Calculated properties

compound; space group; functional; result
Ti6BBi2; P-62m; r2SCAN meta-GGA; ΔEf -0.37 eV atom⁻¹
Sr3Pa2PuP6; C2/m; r2SCAN+rVV10; "average Bader volume of Sr 19.2 Å^3; average Bader volume of Pa 20.8 Å^3; average Bader volume of Pu 21.5 Å^3; average Bader volume of P 31.2 Å^3"